Computed values

When a nanosheet of orthorhombic SnGeSe₂ (Pmc2₁) (3-layer stack) is calculated with HSEsol (remark: doubtful), the electron affinity is 4.29 eV.
We ran r2SCAN meta-GGA on the (010) surface plane of monoclinic KO₃Cl (P2₁/m) (5.6 Å slab) and found that its electron affinity is 0.99 eV.